First-principles data

LAK on r²SCAN geometries run on a-InGaZnO4 (low density, 4.75 g/cc), O atom (bonded to 1 Ga and 3 Zn at 1.86 to 2.05 Å), defect-free, quenched sample 5 (remark: such values missed their lab check; a learned potential made the glass) finished: electric quadrupole coupling constant C_Q of the O-17 nucleus = -2.61 MHz